| crystal | symmetry | method | remark | ΔH_mix relative to Ti3InN (Pm-3m) and Ti3InO (Pm-3m) [meV per atom] |
|---|---|---|---|---|
| Ti6In2ON | Fm-3m | HSE | doubtful: it includes the strain energy of another functional's geometry | -11.02 |